Hf2Co2Zn, slab cut parallel to the (010) plane, ~10 Å thick, indexed on the ordered crystal's axes, outermost Co replaced by Cu by rev-vdW-DF2 -> near-Fermi-level density of states (DOS, window half-width ≈ 0.2 eV) 0.901 states/eV per atom
In2Al3PAs4 (R3m), neutral As vacancy (next to 4 In), 40-atom cell, from the pure elements by LDA (remark: doubtful: it includes the strain energy of another functional's geometry) -> formation enthalpy 2.37 eV
TaMnNi3Rh3 (Amm2) by LDA -> total magnetic moment per atom 0.47 μB/atom
CuAgCl8 (C2) by r²SCAN+D3(BJ) -> formation energy from the elements -0.37 eV per atom
Ni8N (Fm-3m), (111) surface plane, thickness t = 12.3 Å by PBEsol -> near-Fermi-level density of states (DOS, window half-width ≈ 0.2 eV) 1.492 states/eV per atom, electron spin polarization in an energy window around EF -45.60 %, highest spin magnetic moment among all atomic sites 0.714 μ_B
Ti6BSb2 (P-62m) by PBEsol -> near-Fermi-level density of states (DOS, window half-width ≈ 0.4 eV) 0.678 states/eV per atom
NbW3CoNi3Ge4 (Pm) by SevenNet-0 (machine-learned potential) -> modulus of rigidity (Hill average) 36.63 GPa, Hill Young's modulus EH 104.0 GPa, frequency of the highest optical mode at Γ in the computed cell 261.5 1/cm, polycrystalline Poisson's ratio ν (Hill average) 0.420, polycrystalline P-wave velocity 4.774 km s⁻¹, transverse wave speed cT in a polycrystalline solid 1.774 km s⁻¹
Sc3InN4 (Pmmn), Sn substituting for Sc (site 2 of 3), 1 in 12 by LDA (remark: doubtful: it includes the strain energy of another functional's geometry) -> substitution energy 4.79 eV
chalcopyrite ZnSnP2, point defect Pd_Zn, 1 out of 8 by HSE06 -> theoretical largest energy gap near the Fermi level 0.882 eV, theoretical occupied-unoccupied gap 0.000 eV [expt.: undoped ZnSnP2 (chalcopyrite, I-42d): band gap = 1.45 eV]
Sr3FeCu2O9 (P-3), point defect V_Sr[0] (site 1 of 2), supercell of 45 atoms by HSE06 -> near-Fermi-level density of states (DOS, window half-width ≈ 0.4 eV) 0.237 states/eV per atom, electron spin polarization in an energy window around EF -54.82 %, M_tot per cell 17.85 μ_B, highest spin magnetic moment among all atomic sites 2.858 μ_B
PdTeO3 (P21/m), sheet, 1 layer by r²SCAN+rVV10 -> mean nearest-neighbour distance 1.912 Å, thickness excluding van der Waals radii 4.329 Å, lattice parameter along the a axis 3.840 Å, b 6.377 Å
SrIrNiZn (R3m), neutral Ni interstitial, 32-atom cell, from the pure elements by r2SCAN -> formation enthalpy 1.45 eV
La3Fe2Sn7 (P2/m), point defect Ca_La (next to 4 Fe and 10 Sn), 1 out of 6 by PBEsol -> near-Fermi-level density of states (DOS, window half-width ≈ 0.4 eV) 0.743 states/eV per atom, electron spin polarization in an energy window around EF -17.72 %, M_tot per cell 4.217 μ_B, highest spin magnetic moment among all atomic sites 1.204 μ_B
Nb2CoIrPb2 (P-4m2) by SevenNet-0 (machine-learned potential) -> K0 142 GPa
rock-salt HfN (Fm-3m), Pt substituting for Hf, 1 in 16 by PET-OMAD-S (machine-learned potential) -> substitution energy 5.70 eV
TiCo2Al (Imm2) by PET-OMat-S (machine-learned potential) (remark: without LO-TO splitting) -> highest Γ-point phonon frequency 382 1/cm